compound, space group, method, remark, result
trifluorophosphine oxide (POF3), P-3m1, r²SCAN+rVV10, -, distance to the next valence band 0.00 eV
GdIn, Pmmm, r2SCAN, -, mean interband ε2 from 800 to 2500 nm 26
In6PtGe2, P-62m, HSE06, -, computed band gap 0.00 eV
CoLaAsO6, C2, r²SCAN+U, -, bulk modulus 165 GPa
InP4N7, Pmn21, r2SCAN, -, electron density of states mass 1.1 m_e; effective density of conduction states at 300 K 2.9e+19 per cm³; distance to the next conduction band 0.20 eV; hole mass 1.8 m_e; hole density of states mass 4.4 m_e; effective density of valence states at 300 K 2.3e+20 per cm³
Cs2Ni2PaS4, C2/m, r2SCAN, -, quadrupole coupling size (Ni) 27.1 MHz; highest NQR line (Ni) 15.5 MHz
BaCrS3, Cm, r2SCAN, -, resistivity times mean free path along worst axis 118 ×10⁻¹⁶ Ω m²; spin polarisation of current 75 %
full-Heusler MnRu2Si, -, r2SCAN, -, bulk modulus 258 GPa
gallium bromide (GaBr3), P21/c, r²SCAN+rVV10, -, mean electron mass 0.56 electron masses
dilead trioxide (Pb2O3), Cmcm, r²SCAN+rVV10, -, nearest neighbours (Pb–O) 2.20 Å
AlPbF5, I4/m, r2SCAN, -, mean Bader charge (Pb) 1.68 e; mean Bader charge (Al) 2.64 e; mean Bader charge (F) -0.86 e
Rb3NiO3, C2/m, r²SCAN+U, -, net moment 0.00 μB per atom
AuK2As, Cmcm, r²SCAN+rVV10, -, bulk over shear modulus 2.09; longitudinal sound speed 2.88 km/s; transverse sound speed 1.56 km/s; mean sound speed 1.74 km/s; Debye temperature 169 K; minimum lattice thermal conductivity 0.36 W/(m K)
La6Sb3Se2S, C2/m, r²SCAN+rVV10, -, mean Bader basin volume (La) 23.9 Å³; mean Bader basin volume (Sb) 42.4 Å³; mean Bader basin volume (Se) 34.3 Å³; mean Bader basin volume (S) 31.0 Å³
GaPtScGe, Cmc21, r2SCAN, -, energy of formation -0.84 eV per atom
Y4AsTe2S, P2/m, r²SCAN+rVV10, -, elastic constant (C46) 24.2 GPa
SnAlAu, P4/nmm, r2SCAN, -, permittivity at 633 nm (ε1) -22; permittivity at 633 nm (ε2) 30
Ta3LaBa4O12, Im-3m, r2SCAN, -, "electrons per atom (filled shells, Ba 5p) 5.9; band centre from the Fermi level (filled shells, Ba 5p) -14.84 eV; electrons per atom (filled shells, La 5d) 1.4; band centre from the Fermi level (filled shells, La 5d) -5.93 eV; electrons per atom (filled shells, La 4f) 0.3; band centre from the Fermi level (filled shells, La 4f) -5.36 eV"
Sr2FeMoO6, P21/c, r²SCAN+U, -, field gradient Vzz (Sr) -3.23 ×10²¹ V/m²; field gradient's asymmetry (Sr) 0.28; quadrupole coupling size (Sr) 23.8 MHz; highest NQR line (Sr) 3.95 MHz; field gradient Vzz (Fe) 4.26 ×10²¹ V/m²; field gradient's asymmetry (Fe) 0.14
VLi2NaF6, R3, r²SCAN+U shifted to the HSE06 gap, -, refractive index at 589 nm (across c) 1.45; refractive index at 589 nm (along c) 1.44
Ti3US8, C2/m, r²SCAN+rVV10, -, plasma frequency 0.86 eV; rms Fermi velocity 1.23 ×10⁵ m/s; resistivity times mean free path 97.2 ×10⁻¹⁶ Ω m²; lowest plasma frequency 0.53 eV; highest plasma frequency 1.03 eV; resistivity times mean free path along best axis 74.3 ×10⁻¹⁶ Ω m²
Rb4Au2SbP, Amm2, r²SCAN+rVV10, -, electron mass (along a) 0.26 m_e; electron mass (along b) 0.57 m_e; electron mass (along c) 0.66 m_e
HfTb2Tl2S6, C2/m, r²SCAN+rVV10, -, nearest neighbours (Hf–S) 2.56 Å; nearest neighbours (Tb–S) 2.74 Å; nearest neighbours (Tl–S) 3.15 Å
Ac2CeNa3Se6, C2/m, r²SCAN+rVV10 shifted to the HSE06 gap, -, refractive index at 589 nm (at 37° from c) 2.10; refractive index at 589 nm (along b) 2.20; refractive index at 589 nm (at 47° from a) 2.20
CaCs2Cl4, I4/mmm, r²SCAN+rVV10, -, field gradient Vzz (Cs) -2.33 ×10²¹ V/m²; field gradient's asymmetry (Cs) 0.00; quadrupole coupling size (Cs) 0.193 MHz; highest NQR line (Cs) 0.041 MHz; field gradient Vzz (Ca) -0.38 ×10²¹ V/m²; field gradient's asymmetry (Ca) 0.00
DyCo4B4, P42/nmc, r2SCAN, -, mean Bader charge (Dy) 1.68 e; mean Bader charge (Co) 0.01 e; mean Bader charge (B) -0.43 e
EuK2IO6, Fm-3m, r2SCAN, -, nearest neighbours (I–O) 1.88 Å; nearest neighbours (Eu–O) 2.28 Å; nearest neighbours (K–O) 2.95 Å
ZnPt5Y4, C2/m, r2SCAN, -, reflectance (450 nm) 50 %; reflectance (550 nm) 46 %; reflectance (633 nm) 48 %; reflectance (650 nm) 50 %
La3GdN4, P1, r2SCAN, -, volume 17.9 Å³ per atom
U2CrS6, P21/c, r2SCAN, -, "band centre from the Fermi level (filled shells, S 3p) -2.90 eV"
Al6Ag5, Cm, r2SCAN, "metallic, and in good metals electrons carry most of the heat", bulk over shear modulus 3.32; longitudinal sound speed 4.66 km/s; transverse sound speed 2.16 km/s; mean sound speed 2.43 km/s; Debye temperature 285 K; minimum lattice thermal conductivity 0.77 W/(m K)
IrNa2N, P-3m1, r2SCAN, -, nearest neighbours (Ir–N) 1.85 Å; nearest neighbours (Na–N) 2.77 Å